First-principles data

PBEsol+DMFT run on RhRu (No. 221) finished: maximum long-time d-shell magnetic moment in the paramagnetic phase = 0.495 μB, largest instantaneous d-shell magnetic moment = 1.707 μB, mass enhancement factor = 1.486
GGA-PBEsol run on CsRb3Cl8 (Cm) finished: average distance from the Cl site to its first coordination shell = 2.454 angstrom
BEEF-vdW run on ordered Zn₀.₈Hg₀.₂Te (No. 160) (remark: doubtful: the gap is so narrow that the bands may be inverted) finished: electron band mass = 0.03 m_0
GGA-PBEsol run on Nb₂Si₄TiW (No. 25) (remark: without LO-TO splitting) finished: maximum zone-center phonon frequency (no LO-TO splitting) = 421 cm⁻¹
LDA run on AgInTiZr (No. 99) finished: D(E) averaged from about 0.2 eV below to about 0.2 eV above E_F = 0.922 states/eV per atom, average Fermi velocity = 2.931 10⁵ m/s
GGA-PBEsol run on CuBSSe (I212121) finished: Debye temperature from elastic wave velocities = 452.6 K
GGA-PBEsol run on CInNbTa (No. 187) finished: D(E) averaged from about 0.2 eV below to about 0.2 eV above E_F = 0.414 states/eV per atom, G_VRH = 109.7 GPa, VRH Young's modulus = 273.4 GPa, elastic tensor component C11 = 322.8 GPa, elastic tensor component C12 = 88.25 GPa, elastic tensor component C13 = 124.3 GPa
HSEsol run on CoNbTi₄ (No. 123) finished: D(E) averaged from about 0.2 eV below to about 0.2 eV above E_F = 0.776 states/eV per atom, spin polarization P close to the Fermi level = -0.30 %, maximum atom-resolved spin moment = 1.529 μB
PET-OMAD-S (machine-learned potential) run on C₃GeSi₅Sn₃ (No. 8), -3% biaxial strain in the (001) plane finished: E(ε) − E(0) = 23.54 meV per atom, mean in-plane stress σ_∥ (positive = tensile) = -7.290 GPa
GGA-PBEsol run on BeCo₃Ta₂ (No. 166) finished: cell volume per atom = 12 Å^3/atom
PET-OMat-S (machine-learned potential) run on ZrMoZn4 (F-43m), +1% biaxial strain in the (111) plane, other dimensions held (remark: without LO-TO splitting) finished: maximum zone-center phonon frequency (no LO-TO splitting) = 301 cm⁻¹
LDA run on 1T-PtS2 (P-3m1), +2.25% shear strain between [1-100] and [0001] finished: calculated energy band gap = 0.5 eV [experimental value: unstrained PtS2 (P-3m1): band gap = 0.95 eV (layer-type structure)]
HSE run on Al₂As₄In₅P₃ (No. 160), +2.25% shear strain between [1-100] and [0001] (remark: without LO-TO splitting) finished: maximum zone-center phonon frequency (no LO-TO splitting) = 439 cm⁻¹
r²SCAN run on Hf2ZnN (R-3m), +2.4% biaxial strain in the (0001) plane, other dimensions held finished: ⟨d_NN⟩ = 2.426 angstrom, shortest center-to-vertex distance in the N coordination polyhedron = 2.264 angstrom, first-shell N bond distance (max.) = 2.264 angstrom
SevenNet-l3i5 (machine-learned potential) run on Cl₂MnO₂Sr₂ (No. 139) finished: cell volume per atom = 19 Å^3/atom
r²SCAN run on ordered Mg₀.₄Hg₀.₄Zn₀.₂S (No. 160) finished: cell volume per atom = 23 Å^3/atom
MS-B86bl run on ordered Li₀.₅Na₀.₅AgI₂ (No. 121) (remark: doubtful: it includes the strain energy of another functional's geometry) finished: ΔH_mix relative to LiAg₃I₄ (I4̄2m) and LiNa₃I₄ (I4̄2m) = 2.625 meV per atom
PET-MAD-S 1.6+D3(BJ) (machine-learned potential) run on VNICl3 (P-1) finished: enthalpy of formation = -0.9 eV/atom
r²SCAN run on ordered Ga₀.₂Al₀.₈As₀.₆P₀.₄ (No. 160) finished: calculated energy band gap = 1.8 eV
SevenNet-l3i5 (machine-learned potential) run on Ba₂FO₃Sc (No. 129) finished: compression modulus = 77 GPa
PET-OMAD-S (machine-learned potential) run on ordered In₀.₂Al₀.₈P (No. 160) (remark: without LO-TO splitting) finished: maximum zone-center phonon frequency (no LO-TO splitting) = 462 cm⁻¹
DD-PBE0 run on BrCaNSr (No. 186), on the lattice of SrCaNI finished: calculated energy band gap = 3.3 eV
r²SCAN run on ordered AlP₀.₅As₀.₅ (No. 115), at 2 GPa finished: lowest zone-center optical phonon frequency (negative if imaginary) = 127.0 cm⁻¹, isotropic average of the lattice thermal conductivity tensor at 300 K = 68.12 W/m-K, lattice thermal conductivity perpendicular to the c axis at 300 K = 72.36 W/m-K, lattice thermal conductivity in the c direction at 300 K = 59.66 W/m-K, mean κ_lat of the monoisotopic crystal at T = 300 K = 68.12 W/m-K
PET-OMat-S (machine-learned potential) run on Zn4SSe2Te (R3m) finished: lowest zone-center optical phonon frequency (negative if imaginary) = 37.65 cm⁻¹
r²SCAN run on SrHfP2O8 (C2/m) finished: lowest zone-center optical phonon frequency (negative if imaginary) = -32.15 cm⁻¹, one-third of the trace of the high-frequency dielectric tensor = 2.833, mean long-wavelength refractive index = 1.683
GGA-PBEsol run on CaO₄Rb₂Sn (No. 10) finished: electron band mass = 0.31 m_0
LDA run on ordered In₀.₅Ga₀.₅P₀.₇₅Sb₀.₂₅ (No. 160) (remark: doubtful: it includes the strain energy of another functional's geometry) finished: enthalpy of formation = -0.2 eV/atom
GGA-PBEsol run on ordered K₀.₅Rb₀.₅MgBi (No. 99) finished: calculated energy band gap = 0.4 eV
HSE run on Zn2Cd3SSe4 (Imm2), +0.75% biaxial strain in the (001) plane (remark: without LO-TO splitting) finished: maximum zone-center phonon frequency (no LO-TO splitting) = 281 cm⁻¹
r²SCAN run on Sc4IrAg3 (P4/mmm) finished: calculated energy band gap = 0.0 eV
HSE run on Ag₂CdSSe₃Si (No. 8), +1% biaxial strain in the (001) plane finished: calculated energy band gap = 1.4 eV
HSE06+D3(BJ) run on Sb4SSe3Te2 (R3m) finished: cell volume per atom = 27 Å^3/atom